Calculated properties

formula & system & functional & remark & mean static permittivity & static permittivity normal to the film & static permittivity along a & static permittivity along b & static permittivity along c \\
\hline
perovskite-type SrTiO$_{3}$ & (001) film clamped to the lattice of SrIrO3, space group Ima2, pseudocubic axes a ≤ b, single domain at 0 K and fixed strain & DFT-PBEsol & the same calculation in r2SCAN+rVV10 missed its lab check; a very soft mode makes the permittivity uncertain normal to the film; the cell is polar, so this may be a frozen ferroelectric's response; omits the quantum motion that keeps real SrTiO3 non-polar & 191 & 288 & 143 & 143 & 288 \\